With DFT-PBE, we obtain for Mg3CdSe4 (space group P-43m) a density of 3.772 g/cm³, a mean distance to the nearest neighbour of 2.607 Å, a lattice constant a of 6.043 Å and a mean distance from the Se site to its 4 nearest neighbours of 2.617 Å.

With PET-OMAD-S (machine-learned potential), we obtain for ordered HgS0.5Se0.5 (space group P-4m2) an elastic constant C44 of 18.97 GPa, a Poisson's ratio (Hill average) of 0.384, a longitudinal speed of sound in a polycrystal of 3.013 km/s, a transverse speed of sound in a polycrystal of 1.309 km/s and an elastic Debye temperature of 146.7 K.

With DFT-PBE, we obtain for PdCrO2 (space group C2/m) a shortest distance from Cr to its first shell of neighbours of 1.981 Å and a longest distance from Cr to its first shell of neighbours of 1.981 Å.

With DFT (LDA), we obtain for Pb2ZrNbO6 (space group P4/mmm) a calculated band gap of 0.0 eV.

Calculations on ordered Hf0.25Ti0.75O2 (space group P-4m2) with DFT-PBEsol yield a calculated smallest direct gap of 2.338 eV.

With DFT-r2SCAN, we obtain for HfTi4C2N3 (space group R3m) (+0.5% biaxial strain in the (0001) plane) a strain normal to the (0001) plane of -0.266 %.

Calculations on PtCoGeSi (space group Pmc21) (-4.5% uniaxial strain along [100], other dimensions held) with DFT-PBE yield a mean distance to the nearest neighbour of 2.311 Å, a shortest distance from Ge to its first shell of neighbours of 2.331 Å and a longest distance from Ge to its first shell of neighbours of 2.769 Å.

With TPSS, we obtain for CsRbAgAsCl6 (space group F-43m) a mean electron effective mass of 0.35 electron masses.

With EAM (force field), we obtain for CoPtNi2Al4 (space group I4/mmm) an elastic constant C11 of 55.41 GPa, an elastic constant C12 of 111.7 GPa, an elastic constant C13 of 116.5 GPa, an elastic constant C33 of 174.6 GPa and an elastic constant C44 of 57.71 GPa.

Calculations on SnHfO4 (space group Pnc2) with DFT-PBE yield a volume of 13 Å³ per atom.

With PET-MAD-S 1.6 (machine-learned potential), we obtain for Ti3InN4 (space group Pm-3m) a formation energy of -1.3 eV per atom.

With rVV10, we obtain for ordered W0.5Mo0.5Te2 (space group P21/m) (+1.2% biaxial strain in the (001) plane) a lattice constant a of 6.465 Å, a lattice constant b of 3.604 Å, a lattice constant c of 13.97 Å, a density of 8.066 g/cm³, a mean distance to the nearest neighbour of 2.789 Å and a shortest distance from Te to its first shell of neighbours of 2.743 Å.